Simulation summary

[HISS] orthorhombic InGa2AlAs4 (Amm2, #38): theoretical largest Eg near the Fermi energy = 1.564 eV, theoretical energy of the lowest unoccupied state relative to the highest occupied state = 1.564 eV
[HSE06 hybrid DFT] rhombohedral InGaPAs (R3m, #160), neutral arsenic vacancy defect (site 2 of 4), 48-atom cell (remark: doubtful): theoretical largest Eg near the Fermi energy = 0.429 eV, net spin magnetic moment per cell = 1 Bohr magnetons
[HSE06 hybrid DFT] rhombohedral Cd2Zn5S5Te2 (R3m, #160), neutral tellurium vacancy defect (site 2 of 2), 42-atom cell: theoretical largest Eg near the Fermi energy = 1.016 eV, theoretical energy of the lowest unoccupied state relative to the highest occupied state = 1.016 eV
[HSE06 hybrid DFT] stannite Cu2ZnSiTe4 (I-42m, #121): theoretical largest Eg near the Fermi energy = 1.134 eV, theoretical energy of the lowest unoccupied state relative to the highest occupied state = 1.134 eV [experiment: band gap = 1.47 eV (tetragonal)]
[HSE06 hybrid DFT] Sc6AlN7 (I4/mmm): theoretical largest Eg near the Fermi energy = 0.998 eV, theoretical energy of the lowest unoccupied state relative to the highest occupied state = 0.998 eV
[r2SCAN meta-GGA] monoclinic SrGeSe3 (C2/m, #12), neutral strontium vacancy defect, 30-atom cell: theoretical largest Eg near the Fermi energy = 1.249 eV, theoretical energy of the lowest unoccupied state relative to the highest occupied state = 0.000 eV
[HSE06 hybrid DFT] monoclinic ZnN6 (C2, #5), fluorine substitutional on nitrogen (site 4 of 8), 8.33% F: theoretical largest Eg near the Fermi energy = 2.911 eV, theoretical energy of the lowest unoccupied state relative to the highest occupied state = 2.911 eV, net spin magnetic moment per cell = 2 Bohr magnetons, largest local magnetic moment (spin contribution) = 0.609 Bohr magnetons
[r2SCAN+rVV10] monoclinic Sn2Bi3InSe8 (C2/m, #12), sulfur substitutional on selenium (next to 3 Bi), 6.25% S: theoretical largest Eg near the Fermi energy = 0.475 eV, theoretical energy of the lowest unoccupied state relative to the highest occupied state = 0.475 eV